First-principles data

Task: estimate the DD-RSH-CAM result for a Cr-for-Si substitution (CrSi) in GeSi3 (P-4m2) (ordered alloy, Wyckoff 2g, site coordination 2 Si + 2 Ge, d_avg = 2.38 Å).
Answer: distance from the Cr atom to its nearest neighbour, Si (charge 0) 2.47 Å, displacement of the Cr atom from the lattice site (charge 0) 0.03 Å, distance from the Cr atom to its nearest neighbour, Si (charge -1) 2.45 Å and displacement of the Cr atom from the lattice site (charge -1) 0.13 Å